DFT results

Q: What does DFT (PBE) give for AcPt (Cmcm)?
A: The density is 12.47 g/cm³, the energy above competing phases is -99 meV/atom, the cohesive energy is 5.74 eV/atom and the states at Fermi level is 0.62 per eV per atom.

Q: What does DFT (r2SCAN) give for BaAg2Cl4 (I422)?
A: The energy above competing phases is 56 meV/atom.